Within DFT-HSE06, Sn on P's site in zinc-blende GaP [F-43m] (charge 0, spin 1/2, about C1 symmetry, nucleus: P with 4 Ga at 2.33 to 2.37 Å, 3.97 Å from the atom with the most spin) (remark: the isotropic part lacks core polarization) is found to have a principal ³¹P hyperfine value (smallest in size) of 7.64 MHz, a principal ³¹P hyperfine value (middle in size) of 10.1 MHz and a principal ³¹P hyperfine value (largest in size) of 49.7 MHz.
B on C's site next to P on C's site in 4H-SiC [P63mc] (4H polytype, charge +1, spin 1/2, on the quasi-cubic site of C and the quasi-cubic site of C, about C1 symmetry, nucleus: P with 4 Si at 2.15 to 2.17 Å, part of the defect, 3.02 Å from the atom with the most spin) was studied in DFT-HSE06 (remark: the isotropic part lacks core polarization), where its principal ³¹P hyperfine value (smallest in size) equals 39.5 MHz, its principal ³¹P hyperfine value (middle in size) equals 42.4 MHz and its principal ³¹P hyperfine value (largest in size) equals 157 MHz.